one-shot HSE06 on r2SCAN+rVV10 orbitals and geometries predicts that a free-standing (001) film of 6 cation layers cut from polar orthorhombic (Pca21) HfO2 (polar axis c, 1×2 cell, with 2 × (OH⁻ added on the positive face and H⁺ added on the negative face), doped with 1 N for O and 1 F for O per 52 Å² cell, dopants in the outermost cation layer at the polarization's positive face) (remark: the same calculation in r2SCAN+rVV10 missed its lab check; includes a lasting rearrangement of the host) has a segregation energy relative to the middle of the film (negative if favorable) of -1.059 eV per N. r2SCAN + transition-state theory with r2SCAN vibrations predicts that W_{i} in tetragonal pentatungsten trisilicide (I4/mcm) (remark: this method missed its lab check on diffusion in compounds; its lowest form is W on Si's site plus Si interstitial; a lower path may exist) has a log10 of the defect diffusivity in the basal plane in cm²/s at 300 °C of -20.3. r2SCAN with semicore states predicts that an In atom (bonded to 6 O at 2.10 to 2.34 Å) in amorphous InGaZnO4 of low density (5.53 g/cm³) (defect-free, quenched sample 2) (remark: such values missed their lab check, which had only other elements; a learned potential made the glass) has a ¹¹⁵In nuclear quadrupole coupling constant (C_Q) of -206 MHz. PBEsol + Boltzmann transport with a constant mean free path gives Zr5CuBi3 (P63/mcm) (r2SCAN structure) (remark: the same calculation in r2SCAN missed its lab check; so anisotropic that a polycrystal's value can lie far from the mean) a weak-field ordinary Hall coefficient at 295 K with the magnetic field along the a axis of 4.30 ×10⁻¹⁰ m³/C, an initial slope dρ_H/dB of the ordinary Hall resistivity at 295 K for B ∥ c (negative if electron-like) of -12.5 ×10⁻¹⁰ m³/C and a low-field ordinary Hall constant at 295 K, averaged over field directions (positive if hole-like) of -1.31 ×10⁻¹⁰ m³/C. RPBE//rev-vdW-DF2 gives Al(CH3)Cl2 adsorbed on Cu(111) (remark: the same calculation in rev-vdW-DF2 missed its lab check) a surface binding energy of the adsorbate, Eb (negative if bound) of -0.15 eV and a formation energy referenced to solid Al and gas-phase CH4, HCl and H2 of -1.57 eV. HSE gives Hf_{Zr} in ferroelectric orthorhombic zirconium dioxide a lowest stable net charge of 0.00 e. harmonic transition-state theory on rev-vdW-DF2 predicts that CH2NH* → CHNH* + H* on Si-terminated TiSi(210) (b < c < a) (remark: this method missed its lab check on barriers) has a log₁₀ of the forward rate constant kf (s⁻¹) at 200 °C of 7.4, a log₁₀ of the forward rate constant kf (s⁻¹) at 300 °C of 8.5, a log₁₀ of the forward rate constant kf (s⁻¹) at 400 °C of 9.2, a log10 of the reverse rate coefficient in s⁻¹ per surface site at 300 °C, for unit coverages of the reacting species of 8.7 and a log10 of the reaction probability per incident gas molecule at 300 °C of 0.0. r2SCAN-D4/SMD//B3LYP-D4 with no outer waters gives the aqueous conversion of [GaCl3(H2O)] (tetrahedral, singlet) to [GaCl3(H2O)2] (trigonal bipyramidal, singlet) (balancing H2O in the liquid state) (remark: not checked against measurements) a ΔG° at 25 °C of 5.5 kJ/mol. RPBE//rev-vdW-DF2 gives the decomposition of adsorbed Si(CH3)3(OC(CH3)(CHC(CH3)(O))) to adsorbed Si(CH3)2(OC(CH3)(CHC(CH3)(O))) and adsorbed CH3 on Ru(0001) an apparent activation barrier, referenced to the gas-phase reactant of 1.40 eV. r2SCAN+rVV10 gives RuCp2 adsorbed on Mo(110), with half a layer of O in threefold hollows (2×1) (intact molecule, surface coverage 0.89 nm^-2) a surface preparation energy (distortion to the adsorption geometry) of 0.03 eV, an adsorbate strain energy (distortion/interaction analysis) of 0.02 eV, a ΔE_int of the deformed adsorbate and slab of -0.86 eV and an E_ads,nl (nonlocal dispersion part of the adsorption energy) of -0.54 eV. r2SCAN+rVV10 gives polar o-Hf0.5Zr0.5O2 with 9.38% of the cations replaced by Ti (relaxed lattice parameters and positions (zero stress), one Zr15Hf14Ti3O64 SQS, no configurational averaging) an average volume per cation of 33.18 Å3 and a mean polar shift of the anions from ideal fluorite positions of 0.268 angstrom. harmonic transition-state theory on rev-vdW-DF2 predicts that CH3CH2CH2CH2(ads) → CH3CH2CH2CH(ads) + H(ads) on TiN(100) with mixed N/Ti termination (remark: this method missed its lab check on barriers) has a log₁₀ of the forward rate constant kf (s⁻¹) at 200 °C of -6.8, a log₁₀ of the forward rate constant kf (s⁻¹) at 300 °C of -3.4, a log₁₀ of the forward rate constant kf (s⁻¹) at 400 °C of -1.0 and a log10 of the reverse rate coefficient in s⁻¹ per surface site at 300 °C, for unit coverages of the reacting species of 7.8. r2SCAN with semicore states gives a Zn atom (bonded to 5 O at 1.96 to 2.19 Å) in a-InGaZnO (In:Ga:Zn = 5:1:6) (no defects, quench #2) (remark: such values missed their lab check; a learned potential made the glass) a ⁶⁷Zn NMR quadrupolar coupling parameter C_Q of -18.7 MHz. ωB97M-V//ωB97X-D3(BJ) predicts that gaseous Ru(cyclo[C(CH(CH2)(CH3))CHCHC(CH3)CHCH])(chd) (chd: 1,3-cyclohexadiene) has a GS spin multiplicity of 2. harmonic transition-state theory on rev-vdW-DF2 gives *CH3 → *CH2 + *H on TaSi2(10-12) (Si-terminated) (remark: this method missed its lab check on barriers) a log₁₀ of the forward rate constant kf (s⁻¹) at 200 °C of 6.1, a log₁₀ of the forward rate constant kf (s⁻¹) at 300 °C of 7.3 and a log₁₀ of the forward rate constant kf (s⁻¹) at 400 °C of 8.1. RPBE gives Rh(111) under 3% of biaxial compression a work function of 5.0 eV. rev-vdW-DF2 predicts that the reaction cyclo[CH(SiI3)CHCHCHCH]* → (Cp)* + SiI3* on Co/Si-terminated CoSi(100) has a length of the breaking Si-C bond in the transition state of 2.41 angstrom, an imaginary frequency of the transition state (magnitude, rigid slab) of 108 cm⁻¹, a net atomic Bader charges summed over the adsorbate in the transition state of -0.47 e and a ZPE(TS) − ZPE(reactant state) of -0.05 eV. optB88-vdW//r2SCAN+rVV10 gives MoCl5 adsorbed on a full inhibitor layer of butylphosphonic acid (bound by BuPO3H2 → PC4H10O3* + H*; 3.8 per nm²) on pristine C54-TiSi2(001) (A = 1.57 nm² per cell) (remark: not checked against measurements; includes a rearrangement of the surface; the adsorbed precursor is ionized, so this holds only at about one per cell; the slab has a lower form) a molecular adsorption energy, E(surface + molecule) − E(surface) − E(molecule) of -1.89 eV. LAK on r2SCAN geometries predicts that In-doped ZnO (P63mc, 6.25% of Zn sites substituted, 2.6×10²¹ cm⁻³) (regularly spaced neutral dopants, constrained to the pristine r2SCAN cell, no SO coupling) (remark: not checked against measurements) has a Fermi energy measured from the bottom of the conduction band for rigid filling of the undoped host bands with as many electrons of 1.737 eV and a density of states at the Fermi energy for a rigid-band model of the pristine host with equal electron density of 3.3e+21 per eV per cm³. a collision-limit estimate on PBE0-D3(BJ) with Lindemann falloff predicts that the gas-phase reaction cyclo[CH(CH2CH3)CH2CH2CH2CH2] → cyclo[CH2CH2CH2CH2CH] + C2H5 (remark: not checked against measurements) has a common logarithm of an upper bound to k in s⁻¹ at 300 °C, N2 bath gas at 100 Pa of -10.4. r2SCAN+rVV10 gives oxygen-deficient ferroelectric o-phase Hf0.5Zr0.5O2 (Pca2_1), uncompensated, O-site vacancy fraction 1.56% ((111) film, +2% biaxial strain, one Hf16Zr16O63 SQS) an average Bader charge of Hf of 2.73 e, an average Bader charge of Zr of 2.62 e and an average Bader charge of O of -1.36 e. ωB97M(2) with measured sublimation enthalpies and rev-vdW-DF2's formation energy of the solid gives the reaction Ni(PF3)4(g) + 2 SiH4(g) → NiSi2(s) + 4 PF3(g) + 4 H2(g) (remark: the same calculation in ωB97M-V missed its lab check) a change in enthalpy on reaction, ΔH, at 298 K of 2.32 eV. rev-vdW-DF2 predicts that MoO2(NH)Cl2* on the Mo/N-terminated β-Mo2N(001) surface has a shortest bond from adsorbate Mo to surface Mo of 2.86 angstrom, a closest Cl(ads)–Mo(surf) contact of 2.44 angstrom, a closest N(ads)–Mo(surf) contact of 1.97 angstrom, a closest O(ads)–Mo(surf) contact of 1.92 angstrom, a longest Mo-Cl bond length in the adsorbate of 2.67 angstrom and a Mo–N bond length in the adsorbate of 1.92 angstrom. r²SCAN gives interstitial N in bixbyite In2O3 (Ia-3) (charge +3, C2 symmetry, local vibrational mode: the 3rd highest of 3) (remark: its lab check passed, but had no case like this) a harm. freq. of 867 cm⁻¹ and a harmonic wavenumber after ¹⁴N → ¹⁵N isotopic substitution at the defect N atom of 863 cm⁻¹.